First-principles data

* Ga4Ni3RhY2 (No. 115): DFT (r2SCAN) formation energy -0.68 eV per atom
* AsBa2Bi2Sn2 (No. 12): r2SCAN+rVV10 minimum tin–arsenic bond distance d_min 2.70 angstrom, minimum tin–bismuth bond distance d_min 3.05 angstrom, minimum barium–arsenic bond distance d_min 3.24 angstrom
* Hf2CoSb (P21/m): DFT (r2SCAN) total magnetic moment per atom 0.00 μB per atom
* AgTe2Y (No. 156): r2SCAN+rVV10 avg. Bader charge (Ag) 0.18 e, avg. Bader charge (Y) 1.86 e, avg. Bader charge (Te) -1.02 e
* FeMoCl6 (P-31c): r2SCAN+U+rVV10 Vzz(Fe) 0.20 ×10²¹ V/m², electric field gradient asymmetry η at the iron nucleus 0.00, Vzz(Mo) 0.65 ×10²¹ V/m², electric field gradient asymmetry η at the molybdenum nucleus 0.00, abs(CQ) for Mo 0.346 MHz, max. NQR freq. (Mo) 0.104 MHz
* Nb6AlTe (Pm-3): DFT (r2SCAN) stiffness coefficient c11 274 GPa, stiffness coefficient c12 121 GPa, stiffness coefficient c44 64.8 GPa
* C6H14CuN2O5 (No. 15): hybrid DFT (HSE06) largest sphere-integrated Cu moment magnitude 0.73 Bohr magnetons
* AlMo2 (No. 164): DFT (r2SCAN) interband ε2 at 3 eV 23, interband ε2 at 5 eV 13
* AsK3S4 (No. 62): r2SCAN+rVV10 ΔE(VB1–VB2) 0.02 eV
* CoNi6W (No. 69): DFT (r2SCAN) total magnetic moment per atom 0.00 μB per atom
* Ac2P3N7 (C2/c): DFT (r2SCAN) N 2p orbital occupancy per atom 4.2, occupied N 2p band center relative to the valence band maximum -3.02 eV
* Ir3Ni (No. 139): DFT (r2SCAN) mean atomic volume 13.5 A^3/atom
* BaFSb (No. 11): r2SCAN+rVV10 Ba 5p orbital occupancy per atom 6.0, occupied Ba 5p band center relative to the Fermi level -14.15 eV, Sb 5s orbital occupancy per atom 1.8, occupied Sb 5s band center relative to the Fermi level -9.17 eV, Sb 5p orbital occupancy per atom 3.8, occupied Sb 5p band center relative to the Fermi level -2.44 eV
* GePdS2Te (No. 12): r2SCAN+rVV10 density of states effective mass for electrons 1.3 m_0, CB effective density of states at room temperature 3.6e+19 cm^-3, CB1–CB2 separation 0.03 eV, mh* 0.89 m_0, hole density-of-states effective mass 1.3 m_0, effective DOS Nv (T = 300 K) 3.7e+19 cm^-3
* Mn6FePt (P4/mmm): DFT (r2SCAN) slope of ln(magnetic moment) vs. ln(volume) 0.63, inverse volume compressibility 110 GPa
* Ba2SeS (Pmmn): r2SCAN+rVV10 ΔE(VB1–VB2) 0.00 eV